LAK ΔSCF on r2SCAN geometries predicts that an O atom (of a hydroxyl; neighbours Ga at 1.94 Å (which has 6 O), Ga at 2.07 Å (5 O), Zn at 2.50 Å (5 O); H at 0.972 Å; 0.97 Å from the defect) at interstitial H (charge -1; as a hydroxyl; nearest metals Ga at 2.4 Å, Ga at 2.5 Å, Zn at 2.5 Å, Ga at 2.6 Å and In at 2.7 Å) in amorphous InGaZnO4 (cooled at 3 K/ps) (remark: a learned potential made the glass; metals trap two of the electrons, and in HSE06 such forms are almost never as stable as charge +1; includes a lasting rearrangement of the glass; without the cell's charged background, about 0.2 eV higher per unit of positive charge) has an O 1s chemical shift in binding energy, referenced to the average of all O sites in the defect-free film of 1.14 eV.
PBEsol ΔSCF on HSE06+D3(BJ) geometries predicts that an O atom (bonded to 3 Hf at 2.03 to 2.26 Å; 4.9 Å into the amorphous HfO2 from the interface) in a stack of non-crystalline HfO$_{2}$ on top of a single WSe$_{2}$ monolayer (remark: atoms' shifts narrowly missed their lab check; one small model of the interface) has an O 1s core-level shift with respect to the mean binding energy in the a-HfO$_{2}$ interior of -0.27 eV, an initial-state shift ΔE$_{B}$ of the O 1s level relative to its mean in the interior of the amorphous HfO$_{2}$ of -0.30 eV and a final-state part of the O 1s CLS (vs. a-HfO$_{2}$ interior mean) of 0.03 eV.
PBEsol ΔSCF on HSE06 geometries gives an O atom (bonded to 4 Hf at 2.08 to 2.25 Å; 2.2 Å into the amorphous HfO2 from the SiO2/HfO2 interface nearest the channel's lower face) in a stack of HfO2/nitrided SiO2 on Si(001) (remark: atoms' shifts narrowly missed their lab check; one small model of the interface; a final state kept from drawing electrons into an empty level; includes this model's interface dipole) an O 1s binding energy minus its mean inside the amorphous SiO$_{2}$ on the top side of the channel of -0.61 eV, a ΔE$_{init}$(O 1s) relative to the mean binding energy inside the a-SiO$_{2}$ on the channel's upper face of 0.47 eV and a final-state (FS) part of the oxygen 1s photoemission shift, measured from the average line inside the amorphous SiO$_{2}$ atop the channel of -1.08 eV.
PBEsol ΔSCF on r2SCAN+rVV10 geometries predicts that an O atom (in CO2; bonded to C, and to Si of the surface) of reacted CO2 (turned into C2H3O2 (with CH3 from the slab, on Si)) on (101) face of alpha-cristobalite (SiO$_{2}$) bearing 4.9 silicon-bonded CH$_{3}$ groups per square nanometer (coverage 0.61 per nm²) (remark: not checked against measurements; other products may be lower) has a ΔE$_{B}$(O 1s) relative to C-bonded O in CO$_{2}$ gas of -3.49 eV.
r2SCAN ΔSCF on r2SCAN+rVV10 geometries gives an O atom (bonded to H and C, and to Ru of the surface) of intact adsorbed iPrOH on bare (110) face of RuAl (coverage 1.00 per nm²) (remark: not checked against measurements) a core-level O 1s binding-energy shift (relative to O bonded to H and C in gaseous iPrOH, after adding the adsorbate-free surface's work function) of -0.65 eV, an initial-state part of the O 1s shift (relative to O bonded to H and C in gaseous iPrOH, after adding the adsorbate-free surface's work function) of 2.30 eV and a final-state (screening) part of the O 1s shift (relative to O bonded to H and C in gaseous iPrOH, after adding the adsorbate-free surface's work function) of -2.95 eV.
r2SCAN ΔSCF predicts that an O atom (of a hydroxyl; neighbours Ga at 1.99 Å (which has 5 O), Ga at 2.02 Å (4 O), In at 2.43 Å (5 O); H at 0.971 Å; 0.97 Å from the defect) at an O vacancy holding two H (charge +2; as one H on metal and a hydroxyl; the missing O was bonded to 2 In, 1 Ga and 1 Zn; nearest metals Ga at 1.7 Å, In at 2.2 Å, Zn at 2.6 Å, In at 2.7 Å and Ga at 3.7 Å) in amorphous In-Ga-Zn oxide (In:Ga:Zn = 1:3:2) (remark: a learned potential made the glass; without the cell's charged background, about 0.2 eV higher per unit of positive charge) has an O 1s chemical shift in binding energy, referenced to the average of all O sites in the defect-free film of 2.32 eV.
HSE06 ΔSCF on r2SCAN geometries gives an O atom (neighbours Zn at 1.86 Å (which has 3 O), Zn at 1.89 Å (3 O), Zn at 1.94 Å (5 O); 2.99 Å from the defect) at interstitial H (charge -1; as H on metal; nearest metals Zn at 1.6 Å, Zn at 1.9 Å, Zn at 2.4 Å, Zn at 2.4 Å and Zn at 2.9 Å) in amorphous oxide of In and Zn in the atomic ratio 1:5 (remark: not checked against measurements; a learned potential made the glass; usually not the lowest form at this charge; without the cell's charged background, about 0.2 eV higher per unit of positive charge) an O 1s chemical shift in binding energy, referenced to the average of all O sites in the defect-free film of -0.42 eV.
HSE06 ΔSCF on r2SCAN geometries gives a silicon–tin defect pair (Si$_{\mathrm{Zn}}$–Sn$_{\mathrm{Zn}}$) in zinc monoxide (ZnO) (charge +2, atom: O with 1 Si at 1.62 Å and 2 Zn at 2.05 Å, 1.6 Å from the defect) (remark: such values missed their lab check) an O 1s core-level binding energy shift from the defect-free crystal of 1.24 eV.